First-principles data

At the DFT (r2SCAN) level, ScFe15Pt40 (P1) shows a formation enthalpy of -0.28 eV per atom.
At the DFT (r2SCAN) level, CaNi4Zn (Cmmm) shows a formation enthalpy of -0.17 eV per atom.